Calculated properties

Task: estimate the r²SCAN+SOC result for orthorhombic Ag5 Cl2 P1 S4 [No. 38].
Answer: valence spin splitting 0.00 meV, valence spin splitting coefficient α 0.07 eV Å and conduction spin splitting 0.00 meV

Q: What does r2SCAN give for hexagonal Pd1 Zn15 [No. 187]?
A: The bulk modulus is 105 GPa.

Task: estimate the HSE06 result for monoclinic Ge1 O6 Te2 [No. 15].
Answer: calculated band gap 4.75 eV

Q: What does r2SCAN give for triclinic B1 Cs1 O8 P2 Zn1 [No. 2]?
A: The shear modulus is 17.4 GPa, the Young's modulus is 44.9 GPa, the Poisson ratio is 0.29, the density is 3.54 g/cm³, the hydrostatic bulk modulus is 34.5 GPa and the universal anisotropy index is 2.6.
Measurements on it find a density of 3.545 g/cm³ (triclinic, calculated from X-ray cell).

Q: What does r²SCAN+rVV10 give for KCeUS4 [Imma]?
A: The net moment is 0.29 μB/atom.

Q: What does HSE06 give for CsCeIn2Cl6 [R3]?
A: The calculated band gap is 4.25 eV.

Task: estimate the r2SCAN result for monoclinic Ge2 Rh1 Zr2 [No. 12].
Answer: unscreened plasma energy of free electrons 2.90 eV, least unscreened plasma energy over polarisations 2.58 eV, lowest plasmon 18.33 eV, sunlight absorbed by an opaque piece 48 %, daylight through a 10 nm film 23 % and width of hyperbolic range 0.00 eV

Q: What does r2SCAN give for monoclinic Cu1 Ga5 Pd1 [No. 15]?
A: The energy of formation is -0.12 eV/atom.

Q: What does r²SCAN+rVV10 give for Sn4Sb3 [R-3m]?
A: The mean Bader charge (Sn) is 0.33 e and the mean Bader charge (Sb) is -0.44 e.

Q: What does r2SCAN give for LiSrPO4 [P61]?
A: The bulk modulus is 75 GPa.

Q: What does GW (G0W0@r²SCAN) give for kotoite-type nickel orthoborate?
A: The calculated least direct gap is 4.89 eV, the calculated band gap with spin-orbit coupling is 4.78 eV, the quasiparticle weight at valence top is 0.72 and the quasiparticle weight at conduction bottom is 0.67.

Task: estimate the r²SCAN+U result for monoclinic Cr3 Fe3 Li4 Nb2 O16 [No. 8].
Answer: energy of formation -2.37 eV/atom